formula & space group & method & result \\
\hline
Cr2Ni9Cu & P4/mmm & DFT-r2SCAN & ρ × λ (worst axis) 20.0 ×10⁻¹⁶ Ω m²; degree of transport spin polarisation -5 % \\
C10H10Br8N2Sn & P-1 & DFT-HSE06 & calculated minimum direct energy gap 3.32 eV; calculated band gap with SOC 3.15 eV; calculated smallest direct gap including spin–orbit coupling (SOC) 3.25 eV \\
UNaF$_{5}$ & P2$_{1}$/c, monoclinic & r²SCAN+U & total magnetic moment per atom 0.3 μB per atom \\
Cr$_{2}$EuNaO$_{8}$ & I-4, tetragonal & DFT-r2SCAN & m$_{e}$* 46.00 m0 \\